Simulation summary

Calculations on zircon VScO4 (-2.4% uniaxial deformation along [001]) with PET-MAD-S 1.6 (machine-learned potential) yield an energy relative to the unstrained cell of 5.899 meV/atom and a uniaxial stress, positive in tension of -6.766 GPa.
With PET-MAD-S 1.6 (machine-learned potential), we obtain for cubic Ti3ZnLi2O8 [No. 198] ((001) plane strained biaxially by +1.6%, remaining dimensions unchanged) an energy relative to the unstrained cell of 4.426 meV/atom and a mean in-plane stress, positive in tension of 4.128 GPa.
With PET-OMAD-S (machine-learned potential), we obtain for orthorhombic ordered WSi1.5Ge0.5 [No. 38] (+2.4% uniaxial deformation along [100], cell otherwise fixed) an energy relative to the unstrained cell of 10.05 meV/atom and a uniaxial stress, positive in tension of 9.469 GPa.
With MACE-MPA-0 (machine-learned potential), we obtain for HfSn2 [Cmcm] (+3% shear strain between [001] and [010]) an energy relative to the unstrained cell of 3.553 meV/atom and a shear stress of 1.673 GPa.
With MACE-MPA-0 (machine-learned potential), we obtain for Zr5CdPb3 [P63/mcm] (-0.5% biaxial strain in the (0001) plane) an energy relative to the unstrained cell of 0.898 meV/atom and a mean in-plane stress, positive in tension of -1.255 GPa.
Calculations on scheelite-type KTcO4 [I41/a] (+1.6% biaxial strain in the (001) plane) with PET-OMat-S (machine-learned potential) yield an energy relative to the unstrained cell of 0.831 meV/atom and a mean in-plane stress, positive in tension of 0.444 GPa.
With r2SCAN, we obtain for tetragonal Ga2Fe6N [No. 123] (+2.4% isotropic strain within the (001) plane) (remark: doubtful) an energy relative to the unstrained cell of 8.979 meV/atom and a mean in-plane stress, positive in tension of 4.241 GPa.
Calculations on rhombohedral HfIn2MgO6 [No. 148] (-1.5% uniaxial deformation along [1-100], cell otherwise fixed) with PET-MAD-S 1.6 (machine-learned potential) yield an energy relative to the unstrained cell of 2.480 meV/atom and a uniaxial stress, positive in tension of -4.277 GPa.
Calculations on tetragonal IrHf2Si2 [No. 127] ([100]–[001] shear strain: +3%) with PET-OMat-S (machine-learned potential) yield an energy relative to the unstrained cell of 5.077 meV/atom and a shear stress of 3.326 GPa.
Calculations on monoclinic Al2InScCu4S4Se4 [No. 5] (+1% isotropic strain within the (100) plane) with CHGNet 0.3.0 (machine-learned potential) yield an energy relative to the unstrained cell of 0.660 meV/atom and a mean in-plane stress, positive in tension of 0.538 GPa.
With GFN1-xTB (tight binding), we obtain for orthorhombic ordered InP0.2As0.8 [No. 44] (+0.75% isotropic strain within the (100) plane) an energy relative to the unstrained cell of 0.760 meV/atom and a mean in-plane stress, positive in tension of 0.597 GPa.
Calculations on tetragonal Ru8Si [No. 139] (+2.4% uniaxial deformation along [110], cell otherwise fixed) with r2SCAN (remark: doubtful) yield an energy relative to the unstrained cell of 10.85 meV/atom.
With PBEsol, we obtain for orthorhombic AgMg2F5 [No. 63] (+1% isotropic strain within the (001) plane) an energy relative to the unstrained cell of 0.998 meV/atom and a mean in-plane stress, positive in tension of 1.272 GPa.
With PET-OMat-S (machine-learned potential), we obtain for SrMg4O5 [C2/m] (+3% biaxial strain in the (001) plane) an energy relative to the unstrained cell of 11.99 meV/atom and a mean in-plane stress, positive in tension of 5.080 GPa.
With MACE-MPA-0 (machine-learned potential), we obtain for Heusler AlCu2Ti ((111) plane strained biaxially by +2.4%, remaining dimensions unchanged) an energy relative to the unstrained cell of 16.34 meV/atom and a mean in-plane stress, positive in tension of 7.460 GPa.
Calculations on pyrite-type PbO2 [Pa-3] (-0.5% biaxial strain in the (001) plane) with PBEsol yield an energy relative to the unstrained cell of 0.482 meV/atom and a mean in-plane stress, positive in tension of -1.033 GPa.
With PET-OMat-S (machine-learned potential), we obtain for trigonal Al2FeV3C2 [No. 156] (-1% isotropic strain within the (0001) plane) an energy relative to the unstrained cell of 2.431 meV/atom and a mean in-plane stress, positive in tension of -3.410 GPa.
With SevenNet-0 (machine-learned potential), we obtain for In2AgAu3Sn3 [P3m1] (+6.75% shear strain between [11-20] and [0001]) an energy relative to the unstrained cell of 1.851 meV/atom and a shear stress of 0.384 GPa.
With r2SCAN, we obtain for Al3BAs3Sb [Amm2] (-1% uniaxial strain along [001]) an energy relative to the unstrained cell of 0.659 meV/atom and a uniaxial stress, positive in tension of -0.952 GPa.
Calculations on trigonal ordered ZnS0.5Se0.25Te0.25 [No. 156] (+2% uniaxial deformation along [0001]) with PBEsol yield an energy relative to the unstrained cell of 2.729 meV/atom and a uniaxial stress, positive in tension of 2.182 GPa.
Calculations on tetragonal MgTe [No. 136] (+0.5% uniaxial deformation along [100]) with r²SCAN+SOC yield an energy relative to the unstrained cell of -0.034 meV/atom and a uniaxial stress, positive in tension of 0.002 GPa.
With SOGGA, we obtain for tetragonal ordered LaAs0.5Sb0.375P0.125 [No. 139] (+3% uniaxial deformation along [001]) an energy relative to the unstrained cell of 11.74 meV/atom and a uniaxial stress, positive in tension of 4.055 GPa.
Calculations on tetragonal SnFe7 [No. 139] (-1% uniaxial deformation along [001]) with PBEsol yield an energy relative to the unstrained cell of 0.520 meV/atom and a uniaxial stress, positive in tension of -0.908 GPa.
With PET-OMat-S (machine-learned potential), we obtain for rhombohedral Cu4Pt3 [No. 160] (+2% isotropic strain within the (0001) plane) an energy relative to the unstrained cell of 10.52 meV/atom and a mean in-plane stress, positive in tension of 5.858 GPa.